First-principles data

* GeSiC (space group Imm2, #44), +3% [100] uniaxial strain, lateral dimensions fixed: DFT (PBEsol) D(E) averaged from about 0.2 eV below to about 0.2 eV above EF 0.069 states/eV per atom, E(ε) − E(0) 8.624 meV atom⁻¹, uniaxial stress (+ tensile, − compressive) 6.860 GPa
* ordered Cd0.5Zn0.5S (space group Pmn21, #31): DFT (r2SCAN) cell volume per atom 22.3 A^3/atom
* ordered Hf0.25Zr0.75S2 (space group Pm, #6): HSE06+D3(BJ) (remark: doubtful) average electron effective mass 0.50 m0
* Co4ZrTaSi4 (space group Cmmm), +1.6% biaxial strain in the (001) plane: MS-B86bl computed bandgap 0.00 eV
* GaAl2As2Bi (space group Cm, #8), same cell size and shape as GaAl2As2Sb: GW (G0W0 from HSE06) computed direct gap Eg,dir 1.402 eV
* ZrSnSe4 (space group C2/m, #12), same cell size and shape as ZrTiSe4: r2SCAN+rVV10 D(E) averaged from about 0.2 eV below to about 0.2 eV above EF 0.163 states/eV per atom
* Rh2CuSi2 (space group P4/mbm, #127): SevenNet-0 (machine-learned potential) cell volume per atom 13.5 A^3/atom
* Ag2ZnPbS4 (space group I-4, #82): hybrid DFT (HSE06) E_f -0.36 eV per atom